* ScMgIrCu [F-43m]: r2SCAN electronic DOS at the Fermi energy 0.52 per eV per atom
* Sn$_{6}$Rh$_{4}$Sr [I$\bar{4}$2m]: r2SCAN electronic DOS at the Fermi energy 0.27 per eV per atom